Calculated properties

gas-phase reaction B(SiH3)Cl2 → BCl2 + SiH3
functional: PBE0-D3(BJ)
d(B-Si) to the leaving ligand in the reactant: 2.019 Å
total Wiberg-Mayer bond index to the leaving ligand: 0.97
reciprocal of the compliance constant of the bond that breaks: 214 N/m
atoms-in-molecules (AIM) charge on the leaving ligand in the reactant: 0.60 e
D_e to unrelaxed fragments: 361 kJ mol⁻¹